WS3 (space group Pm-3m) by optB88-vdW → theoretical VBM–CBM gap 0.00 eV